Calculated properties

Calculations on RbKLi2O2 (P4/nmm) (gap: HSE06) with the Bethe-Salpeter equation (on r2SCAN's bands) yield a Bethe-Salpeter binding energy Eb of the first singlet exciton of 0.678 eV, a first bright exciton energy above S1 of 12 meV, an energy of the first non-dark singlet exciton relative to the lowest singlet of 12 meV, a total oscillator strength f_tot of the first bright exciton of 0.59 per nm³, a lowest bright exciton oscillator strength for optimally polarised light of 0.9 per nm³ and an exciton singlet–triplet splitting of 48.4 meV.
Calculations on Na2O8Sr3 (C2/c) with the Bethe-Salpeter equation (on r2SCAN's bands) yield a Bethe-Salpeter binding energy Eb of the first singlet exciton of 2.203 eV, an energy of the first non-dark singlet exciton relative to the lowest singlet of 13 meV and an exciton singlet–triplet splitting of 1035.5 meV.
Calculations on As4S3 (P21/m) (gap: HSE06) with the Bethe-Salpeter equation (on r2SCAN's bands) yield a Bethe-Salpeter binding energy Eb of the first singlet exciton of 0.586 eV, an energy of the first non-dark singlet exciton relative to the lowest singlet of 41 meV and an exciton singlet–triplet splitting of 187.4 meV.
Calculations on Hf3O8Sn (P2) (gap: HSE06) with the Bethe-Salpeter equation (on r2SCAN's bands) yield a Bethe-Salpeter binding energy Eb of the first singlet exciton of 0.621 eV, a first bright exciton energy above S1 of 0.000 meV, an energy of the first non-dark singlet exciton relative to the lowest singlet of 0.000 meV, a total oscillator strength f_tot of the first bright exciton of 0.16 per nm³, a lowest bright exciton oscillator strength for optimally polarised light of 0.5 per nm³ and an exciton singlet–triplet splitting of 114.6 meV.
With the Bethe-Salpeter equation (on r2SCAN's bands), we obtain for 3C-CSi (gap: HSE06) a Bethe-Salpeter binding energy Eb of the first singlet exciton of 0.115 eV, a first bright exciton energy above S1 of 4 meV, an energy of the first non-dark singlet exciton relative to the lowest singlet of 4 meV, a total oscillator strength f_tot of the first bright exciton of 3.63 per nm³ and a lowest bright exciton oscillator strength for optimally polarised light of 3.6 per nm³. In experiments on it, the exciton binding energy is 27 meV (3C, approximate value).